Computed values

1. Al₃Ca₂Si (P6/mmm, No. 191): r2SCAN crystallographic density D_x 2.20 g/cm³, decomposition energy (negative if stable) 51 meV atom⁻¹, cohesive energy (E_coh) 3.62 eV/atom, DOS at the Fermi level 0.37 per eV per atom
2. Ni₅O₈ (R3̄m, No. 166): r2SCAN crystallographic density D_x 5.33 g/cm³, cohesive energy (E_coh) 4.56 eV/atom
3. Rh₅Sc₄Ca (P4/mmm, No. 123): r2SCAN crystallographic density D_x 7.12 g/cm³, decomposition energy (negative if stable) -2 meV atom⁻¹, cohesive energy (E_coh) 5.48 eV/atom, DOS at the Fermi level 0.28 per eV per atom
4. CaHfB₂O₆ (R3̄, No. 148): LDA crystallographic density D_x 5.18 g/cm³, decomposition energy (negative if stable) 40 meV atom⁻¹